First-principles data

crystal; case; theory; remark; result
C6H6* → cyclo[CCHCHCHCHCH]* + H* on the Rh(111) surface; -; harmonic transition-state theory on optB88-vdW//rev-vdW-DF2; the same calculation in rev-vdW-DF2 missed its lab check on barriers; "log10 of the forward rate constant in s⁻¹ (200 °C) 2.1; log10 of the forward rate constant in s⁻¹ (300 °C) 4.1; log10 of the forward rate constant in s⁻¹ (400 °C) 5.5; log10 of the backward rate constant in s⁻¹ (300 °C, per site at unit coverages) 8.9; log10 of the reaction probability per collision from the gas (300 °C) 0.0"
CHOH* → COH* + H* on Mo(321); -; harmonic transition-state theory on rev-vdW-DF2; this method missed its lab check on barriers; "log10 of the forward rate constant in s⁻¹ (200 °C) 10.9; log10 of the forward rate constant in s⁻¹ (300 °C) 11.3; log10 of the forward rate constant in s⁻¹ (400 °C) 11.6; log10 of the backward rate constant in s⁻¹ (300 °C, per site at unit coverages) 3.8"
elementary step cyclo[C(CH2CH3)(O)CCCHCH]* + O* -> cyclo[C(CH2CH3)(O)CCCCH]* + OH* on the Ru(10-15) surface; -; harmonic transition-state theory on rev-vdW-DF2; this method missed its lab check on barriers; "log10 of the forward rate constant in s⁻¹ (200 °C, per site at unit coverages) -4.1; log10 of the forward rate constant in s⁻¹ (300 °C, per site at unit coverages) -1.0; log10 of the forward rate constant in s⁻¹ (400 °C, per site at unit coverages) 1.1; log10 of the backward rate constant in s⁻¹ (300 °C, per site at unit coverages) 2.0"
dissociation of CNH* into NH* and C* on Si-terminated C49 TiSi2(021) (lattice parameters a < c < b); -; harmonic transition-state theory on r²SCAN+rVV10//rev-vdW-DF2; the same calculation in rev-vdW-DF2 missed its lab check on barriers; "log10 of the forward rate constant in s⁻¹ (200 °C) 5.6; log10 of the forward rate constant in s⁻¹ (300 °C) 6.9; log10 of the forward rate constant in s⁻¹ (400 °C) 7.9; log10 of the backward rate constant in s⁻¹ (300 °C, per site at unit coverages) -6.0"
surface decomposition of CCN* to C2* + N* on the Si termination of tetragonal-phase WSi2(112); -; harmonic transition-state theory on RPBE//rev-vdW-DF2; a much lower path may exist; "log10 of the forward rate constant in s⁻¹ (200 °C) -8.4; log10 of the forward rate constant in s⁻¹ (300 °C) -4.7; log10 of the forward rate constant in s⁻¹ (400 °C) -2.1; log10 of the backward rate constant in s⁻¹ (300 °C, per site at unit coverages) 0.5"
CHNC(CH3)NC(ads) → CNC(CH3)NC(ads) + H(ads) on CoSi(100) with mixed Co/Si termination; -; harmonic transition-state theory on optB88-vdW//rev-vdW-DF2; the same calculation in rev-vdW-DF2 missed its lab check on barriers; "log10 of the forward rate constant in s⁻¹ (200 °C) 6.4; log10 of the forward rate constant in s⁻¹ (300 °C) 7.7; log10 of the forward rate constant in s⁻¹ (400 °C) 8.6; log10 of the backward rate constant in s⁻¹ (300 °C, per site at unit coverages) 8.6"
the reaction PH* → H* + P* on Si-terminated IrSi(011) (axes b < a < c); -; harmonic transition-state theory on optB88-vdW//rev-vdW-DF2; the same calculation in rev-vdW-DF2 missed its lab check on barriers; "log10 of the forward rate constant in s⁻¹ (200 °C) 10.2; log10 of the forward rate constant in s⁻¹ (300 °C) 10.7; log10 of the forward rate constant in s⁻¹ (400 °C) 11.0; log10 of the backward rate constant in s⁻¹ (300 °C, per site at unit coverages) 12.3"
the reaction CH2* → CH* + H* on Al/Sc-terminated Al3Sc(111); -; harmonic transition-state theory on optB88-vdW//rev-vdW-DF2; the same calculation in rev-vdW-DF2 missed its lab check on barriers; "log10 of the forward rate constant in s⁻¹ (200 °C) 1.0; log10 of the forward rate constant in s⁻¹ (300 °C) 3.2; log10 of the forward rate constant in s⁻¹ (400 °C) 4.7; log10 of the backward rate constant in s⁻¹ (300 °C, per site at unit coverages) 5.4"
reaction Ir(EtCp)(cod)* → Ir(EtCp)* + cod* on Ir(111) precovered with 5.0 O per nm²; 1.61 nm² cell, cod: 1,5-cyclooctadiene; harmonic transition-state theory on RPBE//rev-vdW-DF2; "the barrier may be too high, as the path starts above the reactants' lowest state; DFT didn't follow the whole path; may be too fast, as any rise to the separated fragments isn't counted"; "log10 of the forward rate constant in s⁻¹ (200 °C) -13.4; log10 of the forward rate constant in s⁻¹ (300 °C) -8.8; log10 of the forward rate constant in s⁻¹ (400 °C) -5.5"
cleavage of oxygen from surface-bound CH3O, with CH3 and O both staying adsorbed, on Mo3Si(110) terminated by silicon; -; harmonic transition-state theory on optB88-vdW//rev-vdW-DF2; the same calculation in rev-vdW-DF2 missed its lab check on barriers; "log10 of the forward rate constant in s⁻¹ (200 °C) -2.7; log10 of the forward rate constant in s⁻¹ (300 °C) 0.1; log10 of the forward rate constant in s⁻¹ (400 °C) 2.1; log10 of the backward rate constant in s⁻¹ (300 °C, per site at unit coverages) -6.6"
surface reaction RhCl(CO)2* + AlH3* ⟶ AlH3Cl* + Rh(CO)2* on the Al/Rh-terminated RhAl(110) slab; -; harmonic transition-state theory on RPBE//rev-vdW-DF2; further bonds break past the saddle; "log10 of the forward rate constant in s⁻¹ (200 °C, per site at unit coverages) 5.1; log10 of the forward rate constant in s⁻¹ (300 °C, per site at unit coverages) 6.4; log10 of the forward rate constant in s⁻¹ (400 °C, per site at unit coverages) 7.4; log10 of the backward rate constant in s⁻¹ (300 °C, per site at unit coverages) -2.7"
the reaction Al(C2H5)3Cl* + Cu* → Al(C2H5)2Cl* + Cu(C2H5)* on Al-terminated θ-CuAl2(001); -; harmonic transition-state theory on r²SCAN+rVV10//rev-vdW-DF2; "the same calculation in rev-vdW-DF2 missed its lab check on barriers; the surface itself rearranges; the path may rise further; only an estimate, as no saddle converged"; "log10 of the forward rate constant in s⁻¹ (200 °C, per site at unit coverages) 7.4; log10 of the forward rate constant in s⁻¹ (300 °C, per site at unit coverages) 8.3; log10 of the forward rate constant in s⁻¹ (400 °C, per site at unit coverages) 8.9"
surface reaction N(CH3)3_ads → CH3N(CH2)CH3_ads + H_ads on CoAl(110), Al/Co termination; -; harmonic transition-state theory on r²SCAN+rVV10//rev-vdW-DF2; "the same calculation in rev-vdW-DF2 missed its lab check on barriers; the slab's lower magnetic state isn't used"; "log10 of the forward rate constant in s⁻¹ (200 °C) 8.9; log10 of the forward rate constant in s⁻¹ (300 °C) 9.5; log10 of the forward rate constant in s⁻¹ (400 °C) 10.0; log10 of the backward rate constant in s⁻¹ (300 °C, per site at unit coverages) 2.9; log10 of the reaction probability per collision from the gas (300 °C) -0.1"
reaction NH* → H* + N* on Mo/Si-terminated tetragonal MoSi2(110); -; harmonic transition-state theory on rev-vdW-DF2; this method missed its lab check on barriers; "log10 of the forward rate constant in s⁻¹ (200 °C) 0.1; log10 of the forward rate constant in s⁻¹ (300 °C) 2.3; log10 of the forward rate constant in s⁻¹ (400 °C) 3.9; log10 of the backward rate constant in s⁻¹ (300 °C, per site at unit coverages) 2.0"
dissociation of adsorbed CH3CH(CH3)NC(CH3)NC(CH2)CH3 into adsorbed CH3C(CH2)NC(CH3)NC(CH3)CH3 and an adsorbed H atom on Ni-terminated δ-Ni2Si(100) (axes b < a < c); -; harmonic transition-state theory on rev-vdW-DF2; this method missed its lab check on barriers; "log10 of the forward rate constant in s⁻¹ (200 °C) 4.2; log10 of the forward rate constant in s⁻¹ (300 °C) 5.8; log10 of the forward rate constant in s⁻¹ (400 °C) 6.9; log10 of the backward rate constant in s⁻¹ (300 °C, per site at unit coverages) 7.6"
the reaction SiHCl3* → SiCl3* + H* on Si-terminated MnP-type RhSi(011) (axes b < a < c); -; harmonic transition-state theory on r²SCAN+rVV10//rev-vdW-DF2; the same calculation in rev-vdW-DF2 missed its lab check on barriers; "log10 of the forward rate constant in s⁻¹ (200 °C) 11.7; log10 of the forward rate constant in s⁻¹ (300 °C) 11.8; log10 of the forward rate constant in s⁻¹ (400 °C) 11.8; log10 of the backward rate constant in s⁻¹ (300 °C, per site at unit coverages) 3.0; log10 of the reaction probability per collision from the gas (300 °C) -0.1"